Q: What does r²SCAN+rVV10//rev-vdW-DF2 give for an adlayer of NO on Si-terminated tetragonal WSi2(112) (1.24 nm² cell) (remark: not checked against measurements; the surface itself rearranges; at best metastable in rev-vdW-DF2)?
A: The mean adsorption energy per adsorbate (negative if bound) (6.4 per nm²) is -2.69 eV, the mean adsorption energy per adsorbate (negative if bound) (7.2 per nm²) is -2.62 eV and the mean adsorption energy per adsorbate (negative if bound) (9.6 per nm²) is -2.20 eV.

Task: estimate the r²SCAN+rVV10//rev-vdW-DF2 result for C6H6(ads) on Ti5Si3(0001), mixed Si–Ti termination (1.44 nm² surface supercell) (remark: not checked against measurements; run without spin, with rev-vdW-DF2's change with spin added; the program warned about an electronic state).
Answer: mean adsorption energy per adsorbate (negative if bound) (0.7 per nm²) -2.05 eV, mean adsorption energy per adsorbate (negative if bound) (1.4 per nm²) -2.00 eV and mean adsorption energy per adsorbate (negative if bound) (2.1 per nm²) -1.91 eV

Task: estimate the r²SCAN+rVV10//rev-vdW-DF2 result for NO adlayer on Al-terminated RuAl(100) (1.07 nm² surface supercell) (remark: not checked against measurements; at best metastable in rev-vdW-DF2; may be too high, as it was run without spin).
Answer: mean adsorption energy per adsorbate (negative if bound) (3.7 per nm²) -3.12 eV, mean adsorption energy per adsorbate (negative if bound) (7.4 per nm²) -2.99 eV and mean adsorption energy per adsorbate (negative if bound) (8.4 per nm²) -2.96 eV

Q: What does RPBE//rev-vdW-DF2 give for an adlayer of NO on Si-terminated CoSi2(111) (1.12 nm² cell) (remark: not checked against measurements; the surface itself rearranges; lies above a mixture of thinner and denser layers in rev-vdW-DF2)?
A: The mean adsorption energy per adsorbate (negative if bound) (3.6 per nm²) is -1.21 eV and the mean adsorption energy per adsorbate (negative if bound) (5.4 per nm²) is -1.17 eV.

Task: estimate the rev-vdW-DF2 result for NO(ads) on NiSi(111), mixed Ni–Si termination (1.16 nm² surface supercell) (remark: not checked against measurements; the surface itself rearranges; at best metastable in rev-vdW-DF2; the program warned about an electronic state).
Answer: mean adsorption energy per adsorbate (negative if bound) (13.0 per nm²) -1.42 eV

Q: What does r²SCAN+rVV10//rev-vdW-DF2 give for CO(ads) on RuSi(110) (CsCl structure type), mixed Ru–Si termination (0.97 nm² surface supercell) (remark: not checked against measurements)?
A: The mean adsorption energy per adsorbate (negative if bound) (12.3 per nm²) is -1.12 eV.

Task: estimate the rev-vdW-DF2 result for NO* on Mo(321) (1.11 nm² surface supercell).
Answer: mean adsorption energy per adsorbate (negative if bound) (5.4 per nm²) -3.71 eV, mean adsorption energy per adsorbate (negative if bound) (9.0 per nm²) -3.53 eV, mean adsorption energy per adsorbate (negative if bound) (10.8 per nm²) -3.51 eV and mean adsorption energy per adsorbate (negative if bound) (16.2 per nm²) -2.69 eV

Q: What does RPBE//rev-vdW-DF2 give for C2H4(ads) on RhAl(110), mixed Al–Rh termination (1.01 nm² surface supercell) (remark: not checked against measurements; a forced packing, past saturation)?
A: The mean adsorption energy per adsorbate (negative if bound) (6.9 per nm²) is 0.50 eV and the mean adsorption energy per adsorbate (negative if bound) (7.9 per nm²) is 0.89 eV.

Task: estimate the rev-vdW-DF2 result for NO* on W(110) (1.14 nm² surface supercell).
Answer: mean adsorption energy per adsorbate (negative if bound) (7.0 per nm²) -3.62 eV, mean adsorption energy per adsorbate (negative if bound) (8.8 per nm²) -3.28 eV, mean adsorption energy per adsorbate (negative if bound) (10.5 per nm²) -2.98 eV, mean adsorption energy per adsorbate (negative if bound) (14.1 per nm²) -2.62 eV and mean adsorption energy per adsorbate (negative if bound) (15.8 per nm²) -2.34 eV

Q: What does RPBE//rev-vdW-DF2 give for AlF(ads) on CoAl(110), mixed Al–Co termination (0.91 nm² surface supercell) (remark: not checked against measurements)?
A: The mean adsorption energy per adsorbate (negative if bound) (1.1 per nm²) is -2.55 eV, the mean adsorption energy per adsorbate (negative if bound) (6.6 per nm²) is -2.51 eV, the mean adsorption energy per adsorbate (negative if bound) (8.8 per nm²) is -2.51 eV, the mean adsorption energy per adsorbate (negative if bound) (9.9 per nm²) is -2.41 eV, the mean adsorption energy per adsorbate (negative if bound) (11.0 per nm²) is -2.27 eV and the mean adsorption energy per adsorbate (negative if bound) (12.1 per nm²) is -2.09 eV.

Task: estimate the optB88-vdW//rev-vdW-DF2 result for CO adlayer on Si-terminated TaSi2(10-12) (1.53 nm² surface supercell) (remark: not checked against measurements; lies above a mixture of thinner and denser layers in rev-vdW-DF2).
Answer: mean adsorption energy per adsorbate (negative if bound) (7.9 per nm²) -0.97 eV

Task: estimate the rev-vdW-DF2 result for a surface-bound NO layer on (010)-oriented ScSi with scandium–silicon termination (unit cell with c < a < b) (1.16 nm² surface supercell) (remark: not checked against measurements; at best metastable in rev-vdW-DF2).
Answer: mean adsorption energy per adsorbate (negative if bound) (0.9 per nm²) -3.46 eV

Q: What does r²SCAN+rVV10//rev-vdW-DF2 give for an adlayer of tmeda on Co/Si-terminated CoSi(100) (1.56 nm² cell, tmeda: tetramethylethylenediamine) (remark: not checked against measurements; lies above a mixture of thinner and denser layers in rev-vdW-DF2; the slab's lower magnetic state isn't used)?
A: The mean adsorption energy per adsorbate (negative if bound) (1.9 per nm²) is -1.65 eV.

Task: estimate the RPBE//rev-vdW-DF2 result for AlF* on Rh(111) (1.01 nm² surface supercell) (remark: not checked against measurements).
Answer: mean adsorption energy per adsorbate (negative if bound) (1.0 per nm²) -2.78 eV, mean adsorption energy per adsorbate (negative if bound) (7.9 per nm²) -3.07 eV, mean adsorption energy per adsorbate (negative if bound) (8.9 per nm²) -3.00 eV, mean adsorption energy per adsorbate (negative if bound) (11.9 per nm²) -2.88 eV, mean adsorption energy per adsorbate (negative if bound) (13.9 per nm²) -2.57 eV and mean adsorption energy per adsorbate (negative if bound) (14.9 per nm²) -2.39 eV

Task: estimate the optB88-vdW//rev-vdW-DF2 result for a cycloocta-1,5-diene adlayer on Ir(111) (1.03 nm² cell, cod: 1,5-cyclooctadiene) (remark: not checked against measurements; at best metastable in rev-vdW-DF2; a forced packing, past saturation).
Answer: mean adsorption energy per adsorbate (negative if bound) (4.8 per nm²) 0.72 eV

Task: estimate the r²SCAN+rVV10//rev-vdW-DF2 result for 1,3-cyclohexadiene adsorbed on Ru(10-15) (1.69 nm² cell, chd: 1,3-cyclohexadiene) (remark: not checked against measurements).
Answer: mean adsorption energy per adsorbate (negative if bound) (0.6 per nm²) -3.44 eV, mean adsorption energy per adsorbate (negative if bound) (1.2 per nm²) -3.34 eV, mean adsorption energy per adsorbate (negative if bound) (1.8 per nm²) -3.22 eV, mean adsorption energy per adsorbate (negative if bound) (2.4 per nm²) -3.07 eV and mean adsorption energy per adsorbate (negative if bound) (3.0 per nm²) -2.57 eV

Q: What does optB88-vdW//rev-vdW-DF2 give for NO adlayer on Al-terminated Al3Ti(110) (1.4 nm² surface supercell) (remark: not checked against measurements; the surface itself rearranges)?
A: The mean adsorption energy per adsorbate (negative if bound) (4.3 per nm²) is -3.03 eV.

Q: What does RPBE//rev-vdW-DF2 give for Zn adlayer on the Co(0001) surface (0.85 nm² surface supercell) (remark: not checked against measurements; lies above a mixture of thinner and denser layers in rev-vdW-DF2)?
A: The mean adsorption energy per adsorbate (negative if bound) (4.7 per nm²) is -0.99 eV, the mean adsorption energy per adsorbate (negative if bound) (7.1 per nm²) is -1.04 eV and the mean adsorption energy per adsorbate (negative if bound) (9.4 per nm²) is -1.04 eV.

Task: estimate the RPBE//rev-vdW-DF2 result for NO adlayer on Al-terminated Al3Ta(110) (1.4 nm² surface supercell) (remark: not checked against measurements; the surface itself rearranges; at best metastable in rev-vdW-DF2).
Answer: mean adsorption energy per adsorbate (negative if bound) (5.7 per nm²) -1.62 eV

Task: estimate the optB88-vdW//rev-vdW-DF2 result for NO on γ-phase TiAl(110) with Al termination (1.37 nm² surface supercell) (remark: not checked against measurements; at best metastable in rev-vdW-DF2).
Answer: mean adsorption energy per adsorbate (negative if bound) (4.4 per nm²) -3.51 eV and mean adsorption energy per adsorbate (negative if bound) (9.5 per nm²) -3.08 eV

Task: estimate the RPBE//rev-vdW-DF2 result for CO(ads) on NiAl(110), mixed Al–Ni termination (0.94 nm² surface supercell) (remark: not checked against measurements).
Answer: mean adsorption energy per adsorbate (negative if bound) (12.8 per nm²) -0.38 eV

Task: estimate the rev-vdW-DF2 result for a layer of adsorbed CO on Si/Ti-terminated C54-phase TiSi2(131) (lattice parameters a < b < c) (1.11 nm² surface supercell) (remark: not checked against measurements; the surface itself rearranges; a forced packing, past saturation).
Answer: mean adsorption energy per adsorbate (negative if bound) (14.5 per nm²) -0.72 eV

Task: estimate the optB88-vdW//rev-vdW-DF2 result for an overlayer of CH3 on Si-terminated MnP-type RhSi(011) (axes b < a < c) (1.58 nm² surface supercell) (remark: not checked against measurements).
Answer: mean adsorption energy per adsorbate (negative if bound) (8.8 per nm²) -2.10 eV and mean adsorption energy per adsorbate (negative if bound) (10.1 per nm²) -1.99 eV

Q: What does optB88-vdW//rev-vdW-DF2 give for Si-terminated IrSi(011) bearing a NO adlayer (axes b < a < c) (1.57 nm² surface supercell) (remark: not checked against measurements; the surface itself rearranges)?
A: The mean adsorption energy per adsorbate (negative if bound) (6.4 per nm²) is -1.68 eV and the mean adsorption energy per adsorbate (negative if bound) (7.6 per nm²) is -1.62 eV.

Task: estimate the RPBE//rev-vdW-DF2 result for N-terminated ε-TaN(10-11) with an adsorbed layer of NH3 (1.12 nm² surface supercell) (remark: not checked against measurements; the program warned about an electronic state).
Answer: mean adsorption energy per adsorbate (negative if bound) (7.1 per nm²) -0.29 eV

Q: What does optB88-vdW//rev-vdW-DF2 give for an adlayer of vtms on Cu(111) (0.9 nm² cell, vtms: vinyltrimethylsilane, SiC5H12) (remark: not checked against measurements)?
A: The mean adsorption energy per adsorbate (negative if bound) (1.1 per nm²) is -0.67 eV and the mean adsorption energy per adsorbate (negative if bound) (2.2 per nm²) is -0.72 eV.

Task: estimate the rev-vdW-DF2 result for the CH3* adlayer on hexagonal MoSi2(10-11) (Si termination) (1.07 nm² surface supercell) (remark: not checked against measurements; the surface itself rearranges; at best metastable in rev-vdW-DF2).
Answer: mean adsorption energy per adsorbate (negative if bound) (12.2 per nm²) -1.79 eV

Q: What does optB88-vdW//rev-vdW-DF2 give for CH3(ads) on Al3Sc(111), mixed Al–Sc termination (1.16 nm² surface supercell) (remark: not checked against measurements; at best metastable in rev-vdW-DF2; a forced packing, past saturation)?
A: The mean adsorption energy per adsorbate (negative if bound) (11.2 per nm²) is -1.56 eV.

Q: What does optB88-vdW//rev-vdW-DF2 give for CH3 overlayer on δ-Ni2Si(100) with Ni termination (Miller indices for b < a < c) (1.05 nm² surface supercell) (remark: not checked against measurements; the surface itself rearranges)?
A: The mean adsorption energy per adsorbate (negative if bound) (11.5 per nm²) is -1.43 eV.

Task: estimate the RPBE//rev-vdW-DF2 result for an adlayer of tmeda on Si-terminated NiSi2(111) (1.15 nm² cell, tmeda: tetramethylethylenediamine) (remark: not checked against measurements).
Answer: mean adsorption energy per adsorbate (negative if bound) (0.9 per nm²) 0.17 eV and mean adsorption energy per adsorbate (negative if bound) (2.6 per nm²) 0.19 eV